Computed values

Compound, Space group, System, Theory, Average volume per atom [Å³ per atom]
VWO5, Pmn21, -, MACE-MPA-0 (machine-learned potential), 14
InGaSc2N4, P3m1, P3m1 order with 30% unlike pairs, MACE-MPA-0 (machine-learned potential), 14